tetragonal iridium monoboride (IrB) (I41md) by BEEF-vdW → near-Fermi-level density of states (DOS, window half-width ≈ 0.2 eV) 0.399 states/eV per atom, ⟨vF⟩ 3.176 10⁵ m/s, direction-averaged Drude plasma frequency 3.526 eV, c-axis Drude plasma frequency 4.399 eV, (ρλ)_avg over directions 17.39 10⁻¹⁶ Ω m², product of resistivity and electron mean free path in the ab plane 20.51 10⁻¹⁶ Ω m²
tetragonal YNbSi (P4/nmm) by PBEsol → near-Fermi-level density of states (DOS, window half-width ≈ 0.2 eV) 1.029 states/eV per atom
tetragonal Hf3Te2 (I4/mmm) by vdW-DF2 → near-Fermi-level density of states (DOS, window half-width ≈ 0.2 eV) 0.652 states/eV per atom
Ti2RuRh (Fm-3m) by HSE06 → near-Fermi-level density of states (DOS, window half-width ≈ 0.2 eV) 0.634 states/eV per atom, ⟨vF⟩ 4.066 10⁵ m/s
tetragonal TaRu5Si4 (P4/mmm), P = 4 GPa by SCAN+rVV10 → near-Fermi-level density of states (DOS, window half-width ≈ 0.2 eV) 0.326 states/eV per atom
Co2AlSi2 (P-3m1), +2% biaxial strain in the (0001) plane by r2SCAN+rVV10 → near-Fermi-level density of states (DOS, window half-width ≈ 0.2 eV) 0.314 states/eV per atom
hexagonal Ni3InSn2 (P6/mmm) by HSE06 → near-Fermi-level density of states (DOS, window half-width ≈ 0.2 eV) 0.213 states/eV per atom, Voigt–Reuss–Hill shear modulus 57.20 GPa, isotropic Young's modulus in the Voigt–Reuss–Hill (VRH) scheme 148.5 GPa, elastic constant C11 189.9 GPa, elastic constant C12 90.99 GPa, elastic constant C13 74.13 GPa
tetragonal PtPd2 (I4/mmm) by LDA → near-Fermi-level density of states (DOS, window half-width ≈ 0.2 eV) 1.982 states/eV per atom, ⟨vF⟩ 3.042 10⁵ m/s
rhombohedral BaLa2Ru (R3m) by BEEF-vdW → near-Fermi-level density of states (DOS, window half-width ≈ 0.2 eV) 0.800 states/eV per atom, ⟨vF⟩ 2.513 10⁵ m/s
monoclinic TaSi4GeC4 (Cm) by GFN1-xTB (tight binding) → near-Fermi-level density of states (DOS, window half-width ≈ 0.2 eV) 0.262 states/eV per atom
AlB2-type ZrB2 (P6/mmm), +1% biaxial strain in the (10-10) plane by PBEsol → near-Fermi-level density of states (DOS, window half-width ≈ 0.2 eV) 0.102 states/eV per atom, ΔE vs. the undeformed cell 3.833 meV atom⁻¹, average in-plane stress (tensile positive) 5.968 GPa
rhombohedral Hf2B (R3m) by HISS → near-Fermi-level density of states (DOS, window half-width ≈ 0.2 eV) 0.434 states/eV per atom
trigonal PdZn2 (P-3m1) by HSE06 → near-Fermi-level density of states (DOS, window half-width ≈ 0.2 eV) 0.270 states/eV per atom, ⟨vF⟩ 10.66 10⁵ m/s
orthorhombic BaCaSiBi (Pmmm) by r2SCAN → near-Fermi-level density of states (DOS, window half-width ≈ 0.2 eV) 0.466 states/eV per atom, ⟨vF⟩ 7.769 10⁵ m/s
cubic MgScZnNi (F-43m) by HISS → near-Fermi-level density of states (DOS, window half-width ≈ 0.2 eV) 0.459 states/eV per atom, ⟨vF⟩ 7.255 10⁵ m/s, Voigt–Reuss–Hill shear modulus 42.69 GPa, isotropic Young's modulus in the Voigt–Reuss–Hill (VRH) scheme 110.0 GPa, elastic constant C11 123.3 GPa, elastic constant C12 67.94 GPa
orthorhombic Au2B (Pnnm) by SCAN+rVV10 → near-Fermi-level density of states (DOS, window half-width ≈ 0.2 eV) 0.296 states/eV per atom